- Mg2Cd3STe4 (space group R3m, rhombohedral): TM electron band mass 0.14 m_e
- Pb4SnS5 (space group I4/m), (110) surface, 19.7 Å film: WC IP 3.99 eV
- β-selenium dioxide (space group Pmc2_1, orthorhombic), vanadium incorporated on the Se sublattice (site 2 of 2), site fraction 1/8: rVV10 energy of substitution -4.35 eV
- Ca2ScPt7P3 (space group I-4m2, tetragonal), neutral Pt on the P site (4-fold site), 26-site supercell, all Δμ = 0 relative to the elemental phases: PET-OMat-S (machine-learned potential) E_form 2.35 eV
- Ti3Ta2Ru4Co(110) slab (space group P4mm, tetragonal), t_film = 6.4 Å: DFT-PBEsol work function 4.60 eV
- Mn3CrPt12 (space group Im-3m, cubic): DFT (LDA) isotropic aggregate V_S 2.383 km/s, θ_D^el 328.9 K
- B2 TiRu, Li incorporated on the Ti sublattice, site fraction 1/16: DFT-r2SCAN lattice parameter along the a axis 3.058 angstrom, average bond length at the dopant site (8 nearest neighbors) 2.683 angstrom, per-atom volume change ΔV/V_0 -0.840 %
- ordered Sr1.5Ca0.5Zn (space group P4/mmm, tetragonal), neutral N interstitial, 24-atom host supercell: DFT-r2SCAN maximum host-atom displacement 0.374 angstrom
- Sc3InGaN5 (space group R3m), Ge substituting for In, 1 in 4: PET-OMat-S (machine-learned potential) energy of substitution 0.04 eV
- PtPb2(100) slab (space group I4/mcm, tetragonal), t_film = 10.5 Å: SOGGA work function 3.70 eV
- MnAg8 (space group I4/mmm, tetragonal): DFT-PBEsol E_f 0.09 eV per atom
- Cs2ScAgF6(110) slab (space group Fm-3m, cubic), t_film = 12.6 Å: DFT-PBEsol E_surf 0.31 J/m^2
- Mg3Au2Ag2(0001) slab (space group R-3m, rhombohedral), t_film = 20.1 Å: PET-MAD-S 1.6 (machine-learned potential) E_surf 1.03 J/m^2
- BaGeAs, thin film exposing the (11-20) face, thickness t ≈ 9 Å: LDA+SOC work function 3.38 eV
- Cr2S3Se (space group P3m1), neutral Se-on-Cr antisite (next to 3 S and 3 Se), 24-atom cell: LAK (remark: doubtful: the moment doesn't fit the electron count, so bands are partly filled on this k-mesh) total magnetic moment per cell 5.624 μB, maximum spin magnetic moment on a single atom 2.665 μB
- TaPd9Ga2 (space group I4/mmm, tetragonal): DFT-PBEsol E_f -0.52 eV per atom
- MnFe2Co4Pd2 (space group P3m1, trigonal): DFT (LDA) D(E) averaged from about 0.4 eV below to about 0.4 eV above E_F 1.263 states/eV per atom, spin polarisation near the Fermi level -38.97 %, maximum spin magnetic moment on a single atom 2.959 μB
- MgMnF4 (space group P21/c), Cl substituting for F (next to 1 Mg and 2 Mn), 1 in 24: DFT-r2SCAN total magnetic moment per cell 0.000 μB, maximum spin magnetic moment on a single atom 4.427 μB
- In2Al3PAs4 (space group R3m, rhombohedral), neutral As vacancy defect (next to 4 In), 40-site supercell, all Δμ = 0 relative to the elemental phases: MACE-MPA-0 (machine-learned potential) E_form 1.34 eV
- ScAsTe (space group P4/nmm), P substituting for As, 1 in 8: optB86b-vdW D(E) averaged from about 0.4 eV below to about 0.4 eV above E_F 0.329 states/eV per atom
- Ag2TlAlS4 (space group I-4), In substituting for Al, 1 in 4: MS-PBEl calculated largest E_g near the Fermi energy 0.905 eV, calculated energy gap between occupied and unoccupied states 0.638 eV
- Cu4AuSn (space group C2, monoclinic): DFT-r2SCAN mean Au–neighbor distance (12 nearest neighbors) 2.728 angstrom, mean Cu–neighbor distance (12 nearest neighbors) 2.720 angstrom
- Cd3SSe2 (space group Cc, monoclinic), As incorporated on the S sublattice, site fraction 1/6: DFT-r2SCAN calculated largest E_g near the Fermi energy 0.586 eV, calculated energy gap between occupied and unoccupied states 0.032 eV
- Y4CuZn2Ga (space group R-3m, rhombohedral): DFT-PBEsol E_f -0.39 eV per atom